First-principles data

[SevenNet-l3i5 (machine-learned potential)] Ga2Al6P6BiSb (Cm): incompressibility = 63 GPa